silicon carbide (SiC) in No. 216, PKA on the C sublattice, E_recoil = 22.6 eV, single run, T = 0 K, N = 184 atoms, CN = 4 (Si), PKA direction [1 0.08 0.09], 55° off the PKA→Si bond vector, impact parameter b = 0.5 Å to C 4.3 Å ahead / r²SCAN molecular dynamics / number of carbon vacancies remaining: 1 / number of silicon vacancies remaining: 0.00 / residual misplaced atom count (interstitial, shifted or anti-site): 2 / like-atom replacement count: 0.00 / final PKA displacement: 4.3 Å